PBEsol ΔSCF on r2SCAN+rVV10 geometries gives an F atom (in F4Mo; bonded to Mo; F-Mo 1.86 Å) of reacted MoF6 (split into F4Mo (on Hf and O) and 2 × F (on Hf)) on pristine (001) facet of m-HfO₂ (adsorption density 0.95 nm⁻²) (remark: its lab check passed, but had no case like this; the surface is metastable, as it has a lower form; other products may be lower) a core-level F 1s binding energy (from the vacuum level of the adsorbate-free surface, calibrated to one measured line) of 690.68 eV.